ordered NaTa₀.₅Nb₀.₅O₃ (P4/m) (+1% equibiaxial strain in (001)) was studied in HSE06@PBE, where its calculated electronic band gap equals 3.74 eV. Within DFT (PBEsol), Sc2AlN3 (Immm) is found to have a calculated electronic band gap of 0.44 eV.